Within PBE+D3(BJ), a freestanding sheet of TaMoS4 (space group Pm, No. 6) (2-layer-thick film) is found to have a cleavage energy of 0.63 J/m2.